PBEsol predicts that a rock-salt CaO supercell with 4 of its 16 Ca atoms replaced by Sr (one quasi-random cell, stress-free, space group Fmm2, pseudocubic axes a ≤ b ≤ c) (remark: not checked against measurements; includes local shifts around the defects) has an average polar displacement of Ca along a of 0.001 angstrom, a polar displacement parallel to b averaged over calcium sites of 0.001 angstrom, a mean Ca polar displacement along the c axis of 0.000 angstrom and an ionic contribution to the polarization based on formal charges of 0.0 μC/cm².